[r2SCAN+rVV10] Ge(100)-(2×1), with one H on each dimer atom, O atom (bonded to 2 Ge of the surface) of reacted RuO4 (split into GeHO3Ru (with GeH from the slab, on Ge) and O (on Ge)), coverage 0.78 per nm² (remark: other products may be lower): shortest bond length O-Ge (to the surface) = 1.79 Å, longest bond length O-Ge (to the surface) = 1.88 Å, height above the adsorbate-free surface's top heavy atom = 0.7 Å